formula, symmetry, functional, formation energy from the elements [eV per atom], expt.
cubic strontium gold antimonide (Sr2AuSb), "Fm-3m, cubic", r2SCAN+rVV10, -1.1, -
orthorhombic tungsten semicarbide, "Pbcn, orthorhombic", GGA-PBEsol, -0.1, "W2C (β): formation enthalpy = -26 kJ/mol, or -0.0898 eV/atom (single crystal)"
hexagonal tantalum beryllium boride (TaBeB), "P-6m2, hexagonal", r²SCAN, -0.7, -
TiTaO4, I41md, r2SCAN+U, -3.2, -
weberite-type Na2Te2O7, -, r2SCAN0, -1.4, -
zinc-blende gallium(III) nitride, "F-43m, cubic", r²SCAN, -0.6, GaN (P63mc): formation enthalpy = -37.7 kcal/mol (N2 equilibrium pressure)
orthorhombic magnesium vanadium oxide (MgVO3), "Cmcm, orthorhombic", r2SCAN+U+rVV10, -2.7, -
trigonal strontium tantalum oxide (Sr5Ta4O15), "P-3m1, trigonal", HSE, -3.1, -
hexagonal sodium strontium yttrium hydride (NaSrYH6), "P-6, hexagonal", r²SCAN, -0.6, -
ScMn2B, Cmcm, r²SCAN, -0.3, -
Ti3Rh2Al, Fd-3m, r²SCAN, -0.7, -
trigonal AlGeO3, "P-31m, trigonal", r²SCAN, -2.5, -
titanium aluminum carbide 312 MAX phase, -, r²SCAN, -0.9, -
In8BiAs7, F-43m, r2SCAN+rVV10, -0.3, -
tetragonal Y4SiS3, "I4/mmm, tetragonal", r²SCAN, -2.0, -
hexagonal Er-Pt-Ga compound ErPt3Ga2, "P6_3/mmc, hexagonal", r²SCAN, -1.0, -